Calculated properties

Formula & Case & Theory & Remark & Result \\
\hline
Σ = 17 (223)[1-10] symmetrical tilt boundary in CsCl-type NiAl & - & r²SCAN & not checked against measurements; the cut leaves faces that lie above the crystal's plain ones; may depend on the cell's size & work of separation 3.67 J/m² \\
N-decorated interface (8.2 N/nm²) between two Si-terminated fluorite CoSi2(111) crystals & listed from the bottom up, close-packed rows parallel, the two leads twinned & RPBE & the same calculation in r2SCAN missed its lab check; an idealized interface; a lower structure may exist & work of separation (at the weakest cut) 1.55 J/m² \\
the Σ19 (116)[1-10] symmetric tilt grain boundary in fcc Al & - & PBEsol & not checked against measurements; a lower structure may exist; the cut leaves faces that lie above the crystal's plain ones & work of separation 1.87 J/m² \\
interface between bcc Mo(110) and fcc Cu(111) containing 45.2 oxygen atoms per square nanometer & listed from the bottom up, matched at 11:14 surface cells, strained by up to 1.7%, each crystal's close-packed rows turned from the last one's by 4° & PBEsol & the same calculation in r2SCAN missed its lab check; an idealized interface; a lower structure may exist & work of separation (at the weakest cut) 0.72 J/m² \\
the (111)[1-10] symmetric tilt grain boundary in C11b WSi2 & - & RPBE & not checked against measurements; the cut leaves faces that lie above the crystal's plain ones & work of separation 2.90 J/m² \\
Σ17 (223) twin boundary in B20 CoSi & - & PBEsol & not checked against measurements; a lower structure may exist; may not be converged & work of separation 4.12 J/m² \\
(110) twin in C54 TiSi2 & with a the shortest axis and c the longest & PBEsol & not checked against measurements; a lower structure may exist & work of separation 3.57 J/m² \\
Σ59 (553)[1-10] symmetric tilt grain boundary in bcc Mo & - & PBEsol & not checked against measurements & work of separation 4.72 J/m² \\